Calculated properties

1. Pt-Co compound Pt2Co (I4/mmm): GGA-PBEsol E_form -0.09 eV per atom
2. Zr4CN2 (I-4m2): LAK (remark: doubtful: it includes the strain energy of another functional's geometry) E_form -1.33 eV per atom
3. HfTiV4Mo2N4 (Pmm2), 1:1 superlattice: DFT-LDA (remark: doubtful: it includes the strain energy of another functional's geometry) E_form -1.22 eV per atom
4. ordered Al0.5Ga0.5Te (P4/nmm), 4:4 superlattice: DFT-LDA (remark: doubtful: it includes the strain energy of another functional's geometry) E_form -0.25 eV per atom
5. LaPrS2Cl2 (P4mm), 1:1 superlattice: GGA-PBEsol E_form -2.21 eV per atom
6. U2SbAsSe2 (P2_1/m), 2:2 superlattice: GGA-PBEsol E_form -0.82 eV per atom
7. LiBaCaCuO4 (Pmmm), 1:1 superlattice: HSE E_form -1.91 eV per atom
8. titanium platinum silicide (TiPtSi) (Pnma): PET-OMat-S (machine-learned potential) E_form -1.00 eV per atom
9. BaSiGe (P2/m), 1:1 superlattice: GGA-PBEsol E_form -0.47 eV per atom
10. YSeS (Pmmm), 1:1 superlattice: DFT-LDA (remark: doubtful: it includes the strain energy of another functional's geometry) E_form -1.73 eV per atom
11. magnesium manganese molybdenum oxide (MgMnMo2O8) (P-1), 2:2 superlattice: SCAN+rVV10 (remark: not the ground state; doubtful: it includes the strain energy of another functional's geometry) E_form -2.42 eV per atom
12. Cs2LaScCd2S6 (C2/m), 1 + 1 superlattice: DFT-LDA E_form -1.51 eV per atom
13. Co-Fe-Pd-Ni compound CoFe3PdNi (Pm): r²SCAN (remark: doubtful: it includes the strain energy of another functional's geometry) E_form -0.02 eV per atom
14. Y-Pd-Au-Pb compound Y4PdAuPb2 (P-1), 2:2 superlattice: PET-OMAD-S (machine-learned potential) E_form -0.74 eV per atom
15. VFe (Pm-3m): r²SCAN (remark: doubtful: it includes the strain energy of another functional's geometry) E_form -0.01 eV per atom
16. Sc4Ru2LiCu (P4/mmm), 1 + 1 superlattice: GGA-PBEsol E_form -0.38 eV per atom